With rev-vdW-DF2, we obtain for CH$_{3}$CHO on Al/Rh-terminated RhAl(110) (remark: this method missed its lab check on binding energies) an adsorption free energy in the harmonic approximation at 200 °C and 10 Pa of 0.33 eV, an adsorption free energy in the harmonic approximation at 300 °C and 10 Pa of 0.60 eV and an adsorption free energy in the harmonic approximation at 400 °C and 10 Pa of 0.87 eV.
Calculations on the H–F complex (H$_{\mathrm{i}}$–F$_{\mathrm{i}}$) in bixbyite indium sesquioxide [Ia$\bar{3}$] (charge 0) with DFT-r2SCAN yield an atoms-in-molecules (AIM) charge of one indium atom 2.9 Å from the defect's center of 1.96 e, an atoms-in-molecules (AIM) charge of one oxygen atom 3.1 Å from the defect's center of -1.28 e, an atoms-in-molecules (AIM) charge of one oxygen atom 3.2 Å from the defect's center of -1.27 e, an atoms-in-molecules (AIM) charge of one oxygen atom 3.3 Å from the defect's center of -1.28 e, an atoms-in-molecules (AIM) charge of one oxygen atom 3.5 Å from the defect's center of -1.30 e and an atoms-in-molecules (AIM) charge of one oxygen atom 3.6 Å from the defect's center of -1.28 e.
Calculations on the Ru interstitial in c-elemental silicon (charge 0, spin 1, about Td symmetry, nucleus: Ru with 10 Si at 2.43 to 2.74 Å, part of the defect and with the most spin) with r²SCAN on HSE06 geometries (remark: not checked against measurements) yield a C$_{Q}$(¹⁰¹Ru) of 0.00 MHz.
Calculations on a S atom occupying an O lattice site in monoclinic hafnium dioxide [P2$_{1}$/c] (charge +2, on the O site with 3 Hf at 2.04 to 2.14 Å) with DFT-r2SCAN yield an atoms-in-molecules (AIM) charge of one oxygen atom 4.0 Å from the defect's center of -1.33 e, an atoms-in-molecules (AIM) charge of one oxygen atom 4.1 Å from the defect's center of -1.33 e, an atoms-in-molecules (AIM) charge of one oxygen atom 4.3 Å from the defect's center of -1.33 e and an atoms-in-molecules (AIM) charge of one oxygen atom 4.6 Å from the defect's center of -1.33 e.